DFT results

formula; symmetry; functional; theoretical band gap [eV]; experiment
La3Rh2Ir7; R-3m; HSE06 hybrid DFT; 0.00; -
monoclinic KCeP₄O₁₂; P2₁/c; HSE06 hybrid DFT; 4.81; -
monoclinic La₄Br₅Cl; C2/m; r2SCAN+rVV10; 0.00; -
orthorhombic HfMoN₂; Pnma; r2SCAN meta-GGA; 0.00; -
rhombohedral lithium titanium phosphate; -; HSE06 hybrid DFT; 4.32; -
triclinic C₁₇H₁₂Cl₂FeO; P-1; HSE06 hybrid DFT; 3.30; -
hexagonal FrEuO₂; P6₃/mmc; HSE06 hybrid DFT; 3.02; -
K2AcReN4; I-4; r2SCAN meta-GGA; 2.13; -
tetragonal TlCuF₄; I4/mcm; HSE06 hybrid DFT; 0.00; -
monoclinic RbLi(NO₃)₂; C2/c; HSE06 hybrid DFT; 5.33; -
hexagonal NiPt; P-6m2; r2SCAN meta-GGA; 0.00; Pt0.5Ni0.5 (alloy, disordered fcc, Fm-3m): band gap = 0 eV (a metal, no gap)
tetragonal ThNI (thorium nitride iodide); P4/nmm; HSE06 hybrid DFT; 3.72; -
monoclinic CsCuFe₂Br₈; C2/m; HSE06 hybrid DFT; 1.82; -
Ba3Ti3O8; P-1; HSE06 hybrid DFT; 0.77; -
monoclinic Co₃IrSe₈; C2/m; HSE06 hybrid DFT; 0.00; -
RbBaNbSe4; P21/m; r2SCAN+rVV10; 2.01; -